The (010) facet of Hf1 N3 Ti1 Zr1 [Imm2, orthorhombic] (6.7 Å film) was studied in r²SCAN (remark: doubtful: it includes the strain energy of another functional's geometry), where its E_surf equals 1.55 J m-2.